At the rev-vdW-DF2 level, the reaction CH3CH2OH* → CH3CHOH* + H* on Ru(0001) precovered with 1.3 DMPD per nm² (1.59 nm² cell, dmpd: 2,4-dimethylpentadienyl) (remark: this method missed its lab check on clean surfaces' barriers; the clean surface's cell may differ in width) shows a coverage-induced shift of the transition-state energy from its clean-surface value, both relative to the gas phase of 0.18 eV.